Computed values

1. FeCo2Ni in P-6m2, no. 187: PBEsol formation energy 0.04 eV per atom